First-principles data

- Ge3N4 [Imma, no. 74], (013) slab: r2SCAN meta-GGA (remark: may be polar) surface energy 1.89 J m⁻²
- Ag4TaSb3O12 [R3m, no. 160], (11-23) slab: r2SCAN meta-GGA (remark: may be polar) surface energy 1.23 J m⁻²